Calculated properties

* HfTaV4 (space group F-43m): r2SCAN (remark: the magnetic order is undecided) largest atomic moment 0.30 μB, magnetisation 0.24 T, size of the spin polarisation at Fermi level 56 %, lead of parallel spins over the best other order 1 meV per magnetic atom
* Ru3Al2B2 (space group #65): r2SCAN formation energy -0.52 eV per atom
* Mn3Pt (space group #194): r2SCAN bulk modulus 120 GPa; vs experimental value: Mn3Pt (Pm-3m): bulk modulus 111 GPa
* K4UO5 (space group P-1): r2SCAN shear modulus 24 GPa, Young's modulus 61 GPa